Computed values

LAK gives ScRhCuZn (F-43m) a density of states within about 0.2 eV of the Fermi level of 0.559 states/eV per atom and a mean Fermi velocity of 5.297 10⁵ m/s.